{"formula": "amorphous InGaZnO4 (cooled at 270 K/ps)", "case": "In atom (bonded to 5 O; 2.80 Å from the defect) at an O vacancy with one H 3.6 Å away (charge -1; as H on metal; the missing O was bonded to 2 In and 1 Ga; the metals nearest to the vacant site are Zn at 1.5 Å, In at 1.9 Å, Zn at 2.1 Å, Zn at 2.6 Å and Ga at 3.0 Å)", "xc": "HSE06 on r2SCAN geometries", "remark": "such values missed their lab check, which had only other elements; a learned potential made the glass; metals trap two of the electrons, and in HSE06 such forms are almost never as stable as charge +1; includes a lasting rearrangement of the glass", "quadrupole coupling C_Q of ¹¹⁵In [MHz]": 197}
{"formula": "rhodium silicide (RhSi)", "sg": "#62", "case": "vacancy-assisted ruthenium migration, Rh-site species + V_Rh pair, cell setting b < a < c, chemical-potential range cut off by elemental precipitation or spontaneous vacancies, stability against other compounds not imposed", "xc": "DFT (r2SCAN)", "remark": "this method missed its lab check; diffusion in real samples may be far faster", "activation energy of diffusion with equilibrium vacancies (Rh-rich) [eV]": 5.75, "activation energy of diffusion with equilibrium vacancies (Si-rich) [eV]": 4.06}
{"formula": "amorphous GeSe", "case": "one N2 molecule, at one cell's lowest site, centred 2.8 Å from the nearest atom of the undisturbed glass, closest contact N to Se 2.94 Å", "xc": "r2SCAN on r2SCAN+rVV10 geometries", "remark": "not checked against measurements; a learned potential made the glass", "solution energy (from the free gas, negative if bound) [eV]": 0.56}
{"formula": "the reaction acac* + H2O2* → Hacac* + OOH* on Ni(111)", "case": "Hacac: acetylacetone (enol), acac: acetylacetonate", "xc": "harmonic transition-state theory on optB88-vdW//rev-vdW-DF2", "remark": "the same calculation in rev-vdW-DF2 missed its lab check on barriers; only an estimate, as no saddle converged; a reactant or product has no intact minimum", "log10 of the forward rate constant in s⁻¹ (200 °C, per site at unit coverages)": 8.5, "log10 of the forward rate constant in s⁻¹ (300 °C, per site at unit coverages)": 9.0, "log10 of the forward rate constant in s⁻¹ (400 °C, per site at unit coverages)": 9.3}
{"formula": "clean (111) surface of germanium in its 2×2 adatom reconstruction", "case": "reaction H2S(g) → SH* + H* (dissociative adsorption; SH goes to the Ge adatom and H to the Ge rest atom) at an adatom and the nearest rest atom (bare Ge and bare Ge), 1.66 nm² supercell", "xc": "HSE06-D3(BJ)//r2SCAN+rVV10", "remark": "r2SCAN+rVV10 missed its lab check on barriers", "activation barrier (from the adsorbed state) [eV]": 0.27, "transition-state energy (relative to the separated reactants) [eV]": -0.12, "reverse barrier [eV]": 1.12, "overall barrier (largest rise from any state to a later one) [eV]": 0.27}
{"formula": "unbroken C-O bond near the SiO2-on-4H-SiC(1-100) interface", "case": "0.4 Å into the amorphous SiO2 from interface 1, total charge 0, reaction: C-O + HF → C-F + H-O", "xc": "RPBE", "remark": "one path at one site in one model; may include a change elsewhere in the stack; not checked against measurements", "forward barrier [eV]": 1.76, "reverse barrier [eV]": 0.74, "reaction energy (final less initial state) [eV]": 1.02}
{"formula": "Si(111) surface with H termination", "case": "reaction GeCl4(g) + H* → GeCl3* + HCl(g) (exchange with a surface group; the two bonds swap partners) at a surface Si atom, 1.15 nm² supercell", "xc": "transition-state theory on HSE06-D3(BJ)//r2SCAN+rVV10 with a ωB97M-V cluster correction", "remark": "not checked against measurements", "log10 of the rate of crossing the barrier in s⁻¹ (from the gas at 1 Torr, per free site, 400 °C)": -13.4, "log10 of the rate of crossing the barrier in s⁻¹ (from the gas at 1 Torr, per free site, 600 °C)": -9.6, "log10 of the rate of crossing the barrier in s⁻¹ (from the gas at 1 Torr, per free site, 800 °C)": -7.2, "log10 of the rate of crossing the barrier in s⁻¹ (from the gas at 1 Torr, per free site, 1000 °C)": -5.5, "log10 of the rate constant of crossing the barrier in s⁻¹ (from the adsorbed state, 400 °C)": -5.0, "log10 of the rate constant of crossing the barrier in s⁻¹ (from the adsorbed state, 600 °C)": -0.8}
{"formula": "clean p(2×2)-reconstructed Si0.5Ge0.5(100) surface with asymmetric dimers", "case": "Ga atom (in C4H10Ga; bonded to 2 C, and to Ge of the surface) of reacted GaEt3 (split into C4H10Ga (on Ge) and C2H5 (on Si)), areal coverage of 0.82 per square nanometer", "xc": "r2SCAN ΔSCF on r2SCAN+rVV10 geometries", "remark": "not checked against measurements; one random arrangement of the alloy; other products may be lower", "core-level Ga 2p3/2 binding-energy shift (relative to Ga bonded to 3 C in gaseous GaEt3) [eV]": -0.84, "initial-state part of the Ga 2p3/2 shift (relative to Ga bonded to 3 C in gaseous GaEt3) [eV]": 1.37, "final-state (screening) part of the Ga 2p3/2 shift (relative to Ga bonded to 3 C in gaseous GaEt3) [eV]": -2.21}
{"formula": "α-quartz silicon dioxide", "case": "pair made of boron on the silicon site and phosphorus on the silicon site (BSi–PSi), M_tot = 0 μ_B at q = 0, M_tot = 1 μ_B at q = -1, metastable state at q = 0", "xc": "DFT (r2SCAN)", "remark": "one charge is never the lowest (negative U); such barriers missed their lab check, and real ones can be far lower", "classical capture barrier from the configuration-coordinate curves (hole capture at charge -1) [eV]": 1.65}
{"formula": "regular Ga-O bond near the interface of SiO2-covered polar GaN faces", "case": "0.0 Å into the GaN from interface 1, the Ga face, (0001), of GaN against SiO2, total charge 0, reaction: Ga-O + H2 → Ga-H + H-O", "xc": "HISS", "remark": "one path at one site in one model; an end point may not be fully relaxed; not checked against measurements", "forward barrier [eV]": 0.07, "reverse barrier [eV]": 1.07, "reaction energy (final less initial state) [eV]": -1.00}
{"formula": "amorphous In-Ga-Zn oxide (In:Ga:Zn = 1:2:1)", "case": "O atom (bonded to 1 In and 2 Ga; to 1 In, 2 Ga and 1 Zn without the defect; 2.56 Å from the defect) at an O vacancy holding one H (charge -1; as H on metal; the missing O was bonded to 2 In, 1 Ga and 1 Zn; nearest metals Zn at 1.9 Å, In at 2.3 Å, In at 2.3 Å, Ga at 2.5 Å and In at 3.4 Å)", "xc": "HSE06 on r2SCAN geometries", "remark": "such values missed their lab check; a learned potential made the glass; it may ionize in a larger cell; metals trap two of the electrons, and in HSE06 such forms are almost never as stable as charge +1", "quadrupole coupling C_Q of ¹⁷O [MHz]": 5.17}
{"formula": "gaseous MgCp(SiH3)", "case": "name: (cyclopentadienyl)(silyl)magnesium", "xc": "r2SCAN-D4//ωB97X-D3(BJ)", "remark": "not checked against measurements", "vertical ionization energy [eV]": 8.49, "adiabatic ionization energy [eV]": 8.01, "adiabatic electron affinity [eV]": 0.28, "anion vertical detachment energy [eV]": 0.85}
{"formula": "4H-silicon carbide", "case": "pair made of boron on the carbon site and an interstitial fluorine atom (B_C–F_i), 4H polytype, charge -1, spin 1/2, on the quasi-cubic site of C, about Cs symmetry, nucleus: C with 4 Si at 1.87 to 1.89 Å, 3.02 Å from the atom with the most spin, mean of 2 alike", "xc": "r2SCAN on HSE06 geometries", "remark": "this charge is never the stable one; in a test radical the isotropic part was over 25% off the all-electron value", "isotropic ¹³C hyperfine coupling a [MHz]": 14.0, "axial ¹³C hyperfine coupling b (A∥ = a + 2b) [MHz]": 3.65}
{"formula": "monoclinic (P21/c) HfO2 with Al on 3.12% of cation sites and H on 1.56% of anion sites", "case": "zero pressure, one Hf31AlO63H SQS", "xc": "r2SCAN+rVV10", "mean static permittivity (at fixed strain)": 16.9, "lowest principal static permittivity (at fixed strain)": 14.0, "middle principal static permittivity (at fixed strain)": 17.7, "highest principal static permittivity (at fixed strain)": 19.1}
{"formula": "clean (111) facet of bixbyite-structured Y2O3", "case": "surface Y atom (bonded to 5 O, and to O of the adsorbate; 0.8 Å below the adsorbate-free surface's top heavy atom) beside reacted acetylacetone (enol) (split into C5H7O2 (on Y) and H (on O)), areal coverage of 0.52 per square nanometer", "xc": "r2SCAN ΔSCF on r2SCAN+rVV10 geometries", "remark": "its lab check passed, but had no case like this; other products may be lower; less sure for a transition metal in a compound", "core-level Y 3d5/2 binding-energy shift (relative to the substrate's own line) [eV]": 0.35, "initial-state part of the Y 3d5/2 shift (relative to the substrate's own line) [eV]": 0.24, "final-state (screening) part of the Y 3d5/2 shift (relative to the substrate's own line) [eV]": 0.11}
{"formula": "Mo5Si3", "sg": "I4/mcm", "case": "added Mo atom, having taken the site of one Si, which it pushed off", "xc": "r2SCAN + defect scattering theory", "remark": "not checked against measurements; less reliable, as a host atom has left its site", "residual resistivity in the dilute limit (averaged over directions) [μΩ cm per at.%]": 113, "residual resistivity in the dilute limit (along a) [μΩ cm per at.%]": 104, "residual resistivity in the dilute limit (along c) [μΩ cm per at.%]": 132}
{"formula": "an O vacancy near the interface of amorphous HfO2 on amorphous InGaZn4O7", "case": "5.4 Å into the amorphous HfO2 from interface 1, total charge +2, reaction: H in the O vacancy + H on a nearby anion → the vacancy + H2", "xc": "hybrid DFT (HSE06)", "remark": "one path at one site in one model; the vacancy has moved by the end; not checked against measurements", "reverse barrier [eV]": 0.33, "reaction energy (final less initial state) [eV]": 0.92}
{"formula": "dissociative (e,2e) reaction of gas-phase YCl2(NiPr2) leading to atomic Cl and rearranged YCl(NiPr2)⁺", "xc": "PBE0-D3(BJ)//ωB97X-D3(BJ)", "remark": "not checked against measurements", "thermochemical threshold energy at 0 K [eV]": 10.68}
{"formula": "bare β-Si3N4(0001)", "case": "reaction SiH3* → SiH2* + H* (further dissociation; following SiH3(NiPr2) → SiH3* + NiPr2*; the grafted Si is bonded to one N of the surface), cell area 1.50 nm²", "xc": "RPBE//r2SCAN+rVV10", "remark": "not checked against measurements", "reaction energy [eV]": 0.26, "reaction energy (to the product, at the best site found) [eV]": -0.95}
{"formula": "pristine TiN(100)", "case": "surface Ti atom (bonded to 5 N, and to C of the adsorbate; 0.1 Å above the adsorbate-free surface's top heavy atom; one of 2 alike) beside the adsorbed product of the step InMe2* → InMe* + Me* (earlier: InMe3 dissociates at its bond to Me), areal coverage of 0.86 per square nanometer", "xc": "RPBE ΔSCF on r2SCAN+rVV10 geometries", "remark": "its lab check passed, but had no case like this; the program warned about the relaxation's electronic state; the product may have lower forms", "core-level Ti 2p3/2 binding-energy shift (relative to the substrate's own line) [eV]": 0.32}
{"formula": "TiAl intermetallic", "sg": "P4/mmm", "case": "randomly placed Cl atoms on Al sites, defect-to-lattice-site ratio 5.9:100, corresponding to 12% of the aluminum positions", "xc": "DFT (PBEsol)", "remark": "many defects may have changed form on relaxing", "density of states at the Fermi level [states/(eV atom)]": 0.88}
{"formula": "beta-gallium(III) oxide", "sg": "#12", "case": "pair made of calcium on the gallium site and lithium on the gallium site (CaGa–LiGa), ground-state configuration in each charge state", "xc": "hybrid DFT (HSE06)", "remark": "the supercell may bias an open shell's anisotropy; not checked against measurements", "slope of the formation energy with tensile biaxial strain in the (001) plane (charge -2, Fermi level at the valence band top) [meV/%]": -265, "slope of the formation energy with tensile strain under uniaxial stress along [100] (charge -2, Fermi level at the valence band top) [meV/%]": -62}
{"formula": "the gas-phase dissociative electron attachment e⁻ + BMe3(SMe2) → BMe2(SMe2) + CH3⁻", "xc": "B2GP-PLYP-D3(BJ)//ωB97X-D3(BJ)", "remark": "not checked against measurements", "thermochemical threshold energy at 0 K [eV]": 3.76}
{"formula": "near-interface interstitial O atom in the Al2O3-on-Al0.25Ga0.75N(0001) stack", "case": "4.8 Å into the Al0.25Ga0.75N from interface 1, the Ga face, (0001), of Al0.25Ga0.75N against Al2O3, bonded to 2 Al + 2 Ga at charge +2, bonded to 3 Al at charge -2", "xc": "HISS", "remark": "one site in one model; shallow levels aren't counted; includes a wider rearrangement of the stack; the defect moves or rebonds away from this site", "stable charge with the Fermi level at the VBM of Al0.25Ga0.75N [e]": 2, "stable charge with the Fermi level at the CBM of Al0.25Ga0.75N [e]": -2}
{"formula": "MgO", "sg": "Fm-3m", "case": "vanadium (V, which isn't a vacancy) on Mg's site, net spin 1 μB at charge +2 and 2 μB at charge +1", "xc": "DFT (r2SCAN)", "remark": "such energies were too low in their lab check", "vertical emission energy if radiative (electron capture at charge +2) [eV]": 3.15, "vertical photoionization energy (electron release from charge +1) [eV]": 5.46, "vertical emission energy if radiative (hole capture at charge +1) [eV]": 0.23, "vertical photoionization energy (hole release from charge +2) [eV]": 2.54}
{"formula": "amorphous oxide of In and Zn in the atomic ratio 2:1", "case": "O atom (bonded to 4 In; 3.88 Å from the defect) at an O vacancy holding two H (charge 0; as two H on metals; the missing O was bonded to 3 In and 1 Zn; nearest metals In at 2.0 Å, In at 2.1 Å, In at 2.4 Å, Zn at 2.7 Å and In at 3.3 Å)", "xc": "HSE06 on r2SCAN geometries", "remark": "such values missed their lab check; a learned potential made the glass; the sign means little, as η is near 1", "quadrupole coupling C_Q of ¹⁷O [MHz]": -1.32}
{"formula": "elementary step SiI3OCH(CH3)2* → CH3CH(CH3)O* + SiI3* over the Si termination of C49-TiSi2(021) indexed with a < c < b", "xc": "RPBE//rev-vdW-DF2", "remark": "only an estimate, as no saddle converged; further bonds break past the saddle; the reactant is unbound in this method, so this means little", "activation barrier from the adsorbed reactant [eV]": 0.59}
{"formula": "amorphous oxide of Ga and Zn in the atomic ratio 1:2", "case": "Ga atom (bonded to 5 O; 3.43 Å from the defect) at interstitial H (charge +1; as a hydroxyl; nearest metals Zn at 2.5 Å, Zn at 2.5 Å, Zn at 2.5 Å, Zn at 2.8 Å and Zn at 2.8 Å)", "xc": "LAK on r2SCAN geometries", "remark": "such values missed their lab check; a learned potential made the glass", "quadrupole coupling C_Q of ⁷¹Ga [MHz]": 16.6}
{"formula": "Si-O bond-breaking step in the wet etch of Si(OSiH3)(CH3)2-OSiH3 (low-k organosilicate glass cluster model) by aqueous F⁻ with NH4⁺", "case": "extra explicit H2O: 3, etchant: 1 mol/L, preassociated, mechanism: associative", "xc": "ωB97M-V/SMD//B3LYP-D4", "remark": "this method missed its lab check", "electronic energy of the reactant complex relative to the separated reactants [kJ/mol]": -31.1, "electronic energy of the first transition state relative to the separated reactants (Si-F forms) [kJ/mol]": -7.7, "electronic energy of the intermediate relative to the separated reactants (adduct) [kJ/mol]": -17.5, "electronic energy of the second transition state relative to the separated reactants (Si-O breaks) [kJ/mol]": 10.0, "electronic energy of the product complex relative to the separated reactants [kJ/mol]": -8.5}
{"formula": "shorted FeCAP made of (001)-oriented Pca21 ZrO2 and (111)-oriented, titanium-terminated TiN electrodes", "case": "8 cation planes thick, rock-salt TiN strained to fit the film, abrupt single-domain model, polarization counted from cubic fluorite, with 1 O added for each outermost cation at its top interface, polarized toward the top interface", "xc": "PBEsol on r2SCAN+rVV10 geometries", "remark": "not checked against measurements; a band edge is near the Fermi level in r2SCAN+rVV10, so carriers may spill into the film in the reference capacitor; electrons in the film probably pin an interface's barrier in the reference capacitor", "shift of the top interface's electron barrier from the stoichiometric interface's [eV]": 0.75}
{"formula": "Cl adatom on bare RuAl(110)", "xc": "r2SCAN+rVV10", "remark": "not checked against measurements; the program warned about an electronic state; the slab's magnetism may be an artefact", "adsorption energy from the free atom (negative if bound) [eV]": -3.801}
{"formula": "MgAl2O4 spinel", "sg": "Fd-3m", "case": "Ca on Al's site", "xc": "hybrid DFT (HSE06)", "remark": "a lower state may be missing; the host's gap may be too narrow; not checked against measurements", "transition level above valence band (+1/0) [eV]": 0.35, "transition level below conduction band (+1/0) [eV]": 6.83, "transition level above valence band (0/-1) [eV]": 0.81, "transition level below conduction band (0/-1) [eV]": 6.37}